First-principles data

crystal & system & theory & remark & mean phonon-defect scattering rate (2 THz) [ns⁻¹] & mean phonon-defect scattering rate (3 THz) [ns⁻¹] & mean phonon-defect scattering rate (4 THz) [ns⁻¹] & mean phonon-defect scattering rate (6 THz) [ns⁻¹] & mean phonon-defect scattering rate (8 THz) [ns⁻¹] & mean phonon-defect scattering rate (12 THz) [ns⁻¹] \\
\hline
3C-SiC & substitutional germanium on the silicon site, neutral, defect concentration 1 × 10²⁰ cm⁻³ & HSE06 (partly with r²SCAN force constants) + T-matrix and Boltzmann transport & the same calculation in r2SCAN missed its lab check & 0.20 & 1.4 & 7.1 & 170 & 110 & 51 \\